Simulation summary

DFT-r2SCAN gives a neutral Fe-on-Pd antisite in NbFe4Pd [F-43m] (24-atom cell) an average outward relaxation of the first-neighbor shell around the defect of -0.018 Å and a largest displacement of a host atom of 0.024 Å.